Simulation summary

r²SCAN+rVV10 gives RbAuBi2 (space group P2/m) a mass density of 8.41 g/cm^3, an atomisation energy per atom of 2.70 eV/atom and a density of states at the Fermi level of 0.22 per eV per atom. r²SCAN0 predicts that KSr23Zr4O32 (space group Cmmm, No. 65) has a mass density of 4.69 g/cm^3 and an E_compound − E_competing phases of 49 meV atom⁻¹. DFT-r2SCAN predicts that Ba2CaMoO6 (space group Fm-3m, No. 225) has a mass density of 5.70 g/cm^3 and an atomisation energy per atom of 5.83 eV/atom. DFT-r2SCAN predicts that Mg3HfRh4 (space group P4/mmm, No. 123) has a mass density of 9.00 g/cm^3, an E_compound − E_competing phases of -7 meV atom⁻¹, an atomisation energy per atom of 4.90 eV/atom and a density of states at the Fermi level of 0.36 per eV per atom.